{"formula": "K2Ti(OH)6", "sg": "R-3", "xc": "r²SCAN", "net spin moment [μ_B/atom]": 0.00}
{"formula": "K2TeI4", "sg": "P4/mmm", "xc": "r²SCAN", "net spin moment [μ_B/atom]": 0.00}